Within MACE-MPA-0 (machine-learned potential), Fe2TiB4 (Immm) is found to have a formation energy of -0.64 eV per atom.
Within DFT (PBEsol), Pb2CdBeAs4 (I-4) is found to have a formation energy of 0.04 eV per atom.
Within MS0, SrCuGe (P63/mmc) is found to have a formation energy of -0.43 eV per atom.
ScY2La3O9 (P3m1) was studied in DFT (PBEsol), where its formation energy equals -3.50 eV per atom.
Within DFT (r2SCAN), Ti2NbN3 (Immm) is found to have a formation energy of -1.71 eV per atom.
Sc2K2As2O (I4/mmm) was studied in DFT-LDA (remark: doubtful: it includes the strain energy of another functional's geometry), where its formation energy equals -1.74 eV per atom.
Pd4NiAuIn6 (I4/mmm) was studied in r²SCAN+rVV10, where its formation energy equals -0.41 eV per atom.
TaTiO4 (P2/c) was studied in MACE-MPA-0 (machine-learned potential), where its formation energy equals -3.02 eV per atom.
Within MACE-MPA-0 (machine-learned potential), K2HgSnS4 (C2) is found to have a formation energy of -0.74 eV per atom.
Within MS0, ZnNaRb2F6 (Fm-3m) is found to have a formation energy of -2.43 eV per atom.
Within MACE-MPA-0 (machine-learned potential), Fe2AsTe (P63/mmc) is found to have a formation energy of 0.13 eV per atom.
Within DFT (r2SCAN), AgZrBa4O8 (Cmmm) is found to have a formation energy of -2.59 eV per atom.
CaRbSbBr6 (P-31c) was studied in AM05, where its formation energy equals -1.55 eV per atom.
Sc6Pd2Ga3Sn (I4mm) was studied in MACE-MPA-0 (machine-learned potential), where its formation energy equals -0.69 eV per atom.
Within PET-OMat-S (machine-learned potential), Pt2YSb (P63/mmc) is found to have a formation energy of -0.95 eV per atom.
AlRu2Y3 (P4/mmm) was studied in DFT-LDA, where its formation energy equals -0.38 eV per atom.
SnPb3TeSSe2 (C2/m) was studied in DFT (r2SCAN), where its formation energy equals -0.54 eV per atom.
Within SevenNet-l3i5 (machine-learned potential), MgZn2Se2Te (P3m1) is found to have a formation energy of -0.77 eV per atom.
Within hybrid DFT (HSE06), In2PdNi2 (P3m1) is found to have a formation energy of -0.26 eV per atom.
Within DFT-LDA, Rb3K2HgSb2 (R-3m) (remark: doubtful: it includes the strain energy of another functional's geometry) is found to have a formation energy of -0.42 eV per atom.
InIr4Ca2Ge3 (P-4m2) was studied in r²SCAN+SOC (remark: doubtful: it includes the strain energy of another functional's geometry), where its formation energy equals -0.60 eV per atom.
Li4H16PN3C4O12 (P1) was studied in MACE-MPA-0+D3(BJ) (machine-learned potential) (remark: doubtful: it relaxed to a cell whose proportions differ from the given one's by over 8%), where its formation energy equals -0.89 eV per atom.
copper aluminium disulphide (R3m) was studied in DFT (r2SCAN), where its formation energy equals -0.87 eV per atom.
Within SevenNet-l3i5 (machine-learned potential), Ag2AlBO4 (I-4) is found to have a formation energy of -1.67 eV per atom.